Within r²SCAN+rVV10, a surface Al atom (bonded to 4 O, and to N of the adsorbate; 1.6 Å below the adsorbate-free surface's top heavy atom) beside intact adsorbed pyridine on α-Al2O3(0001) after hydroxylation, with 5.1 OH/nm² in terminal and 5.1 OH/nm² in bridging positions (adsorbed at a surface density of 0.73 × 10¹⁴ per cm²) (remark: a bond of the surface opens) is found to have a shortest Al-O bond distance of 1.75 angstrom, a distance from Al to its farthest bonded O neighbor of 1.96 angstrom and an Al(surface)-N(adsorbate) bond distance of 2.01 angstrom.